DFT-r2SCAN gives elpasolite Cs2KAlF6 (space group No. 225) a cell volume per atom of 17.4 Å^3/atom. r2SCAN+rVV10 predicts that IrTe6Cl3 (space group R-3c) has a heat of formation of -0.42 eV/atom. HSEsol gives tetragonal K2CdSnS4 (space group No. 121) a calculated smallest valence-to-conduction band separation at the same k-point of 3.30 eV, a mass density of 3.66 g/cc and an energy relative to competing phases of -6 meV per atom. In experiments on K2CdSnS4 (monoclinic), the density is 3.209 g/cm³ (X-ray density). r2SCAN+U gives monoclinic GaCrCl3 (space group No. 9) a net magnetization of 0.80 Bohr magnetons per atom. r2SCAN+rVV10 predicts that orthorhombic Bi3O3SF (space group No. 36) has a mass density of 9.21 g/cc and a cohesive energy of 3.94 eV/atom. DFT-r2SCAN predicts that tetragonal Na2PtH4 (space group No. 123) has a net magnetization of 0.00 Bohr magnetons per atom. r2SCAN+U gives monoclinic MnFeF4 (space group No. 12) a cell volume per atom of 12.5 Å^3/atom. DFT-PBE predicts that orthorhombic Ti2TaCo2Si3 (space group No. 63) has an energy relative to competing phases of 24 meV per atom.